crystal & symmetry & system & functional & calculated electronic band gap [eV] & experiment \\
\hline
α-tungsten trioxide & P4/nmm & [001], [110] shear strain component = +1.5% & GW (G0W0 from PBE) & 1.58 & unstrained WO3 (phase not stated): band gap 2.8 eV (indirect, approximate) \\